At the BLYP+D3(BJ) level, tetragonal ordered CdSe0.125Te0.875 (space group P-4m2) shows a ΔEf of -0.27 eV per atom.
According to BLYP, cubic SnNi3N (space group Pm-3m) (under biaxial strain of +1.5% in the (111) plane) has a density of states within about 0.2 eV of the Fermi energy of 0.888 states/eV per atom, a total energy per atom referenced to zero strain of 1.945 meV/atom and a mean in-plane stress σ∥ (positive = tensile) of 1.743 GPa.
According to EAM (force field), trigonal CuAg2Pt3 (space group P-3m1) (remark: without LO-TO splitting) has a highest-frequency Γ mode without LO–TO splitting of 234 cm⁻¹.
According to r²SCAN, tetragonal SnAlNaTe4 (space group I-4) has a mass density of 4.287 g/cc, a ⟨dNN⟩ of 2.719 Å, a cell length a of 7.050 Å, a c of 10.59 Å and an average distance between Te and its 2 nearest neighbours of 2.699 Å.